Computed values

Task: estimate the r2SCAN+U+rVV10 result for lithium nickel bromide (LiNiBr4) (space group P21/c, #14).
Answer: volume 23.4 Å³/atom

Q: What does DFT (r2SCAN) give for ScPt9Ga2 (space group P4/mmm)?
A: The volume is 15.2 Å³/atom.

Task: estimate the DFT (r2SCAN) result for the Ti-Ru-Zn compound Ti5Ru6Zn (space group Immm, #71).
Answer: volume 14.2 Å³/atom

Q: What does r2SCAN+U give for MnSeO4 (space group Cmcm, #63)?
A: The bulk over shear modulus is 1.92, the longitudinal sound speed is 5.02 km/s, the transverse sound speed is 2.78 km/s, the mean sound speed is 3.10 km/s, the Debye temperature is 391 K and the minimum lattice thermal conductivity is 1.1 W/(m K).

Task: estimate the DFT (r2SCAN) result for magnesium gallium chromium nitride (Mg2GaCrN4) (space group Pmn21, #31).
Answer: field gradient Vzz (Mg) -0.87 ×10²¹ V/m², field gradient's asymmetry (Mg) 0.55, quadrupole coupling size (Mg) 4.18 MHz, highest NQR line (Mg) 1.19 MHz, field gradient Vzz (Ga) 1.90 ×10²¹ V/m² and field gradient's asymmetry (Ga) 0.05

Task: estimate the r2SCAN+U+rVV10 result for cesium calcium copper chloride (CsCa3Cu4Cl12) (space group R32, #155).
Answer: states at the Fermi level per eV per atom of its element (Ca 3d) 0.055, states at the Fermi level per eV per atom of its element (Cu 3d) 2.17 and states at the Fermi level per eV per atom of its element (Cl 3p) 0.33

Q: What does DFT (r2SCAN) give for LaZn2AlSi (space group Imm2)?
A: The interband ε2 (3 eV) is 18 and the interband ε2 (5 eV) is 7.3.

Task: estimate the r2SCAN+U result for promethium manganese oxide (PmMnO3) (space group Pnma, #62).
Answer: site moments without 4f moments (Mn) 3.36 μB

Q: What does DFT (r2SCAN) give for the Sr-Pd-In compound Sr2Pd7In12 (space group P-6, #174)?
A: The plasma frequency is 3.77 eV, the rms Fermi velocity is 5.73 ×10⁵ m/s, the resistivity times mean free path is 22.0 ×10⁻¹⁶ Ω m², the lowest plasma frequency is 2.57 eV, the highest plasma frequency is 5.42 eV and the resistivity times mean free path along best axis is 11.5 ×10⁻¹⁶ Ω m².

Task: estimate the hybrid DFT (HSE06) result for CrMoSe2S2 (space group P-6m2, #187).
Answer: calculated least direct gap 0.79 eV

Task: estimate the DFT (r2SCAN) result for the Sc-Ir-Pd-In compound ScIrPdIn (space group F-43m, #216).
Answer: unscreened plasma energy of free electrons 5.54 eV, lowest plasmon 13.14 eV, plasmonic quality −ε1/ε2 at 633 nm 0.12, sunlight absorbed by an opaque piece 41 %, daylight through a 10 nm film 39 % and mean interband ε2 from 800 to 2500 nm 30

Task: estimate the DFT (r2SCAN) result for the Ti-Ta-Rh compound Ti6TaRh5 (space group Immm, #71).
Answer: nearest neighbours (Ti–Rh) 2.64 Å and nearest neighbours (Ti–Ta) 2.69 Å